{"formula": "HfMo2C3", "sg": "No. 164", "xc": "vdW-DF2", "theoretical band gap [eV]": 0.00}
{"formula": "Hf2Pb", "sg": "I4/mmm", "xc": "DFT-LDA", "density of states within about 0.2 eV of the Fermi level [states/eV per atom]": 0.485, "mean Fermi velocity [10⁵ m/s]": 3.527}
{"formula": "Zn2Sn2As3Sb", "sg": "No. 5", "xc": "HISS", "theoretical band gap [eV]": 0.87}
{"formula": "ilmenite-type magnesium metastannate", "sg": "No. 148", "xc": "SevenNet-l3i5 (machine-learned potential)", "volume [Å³/atom]": 11.7}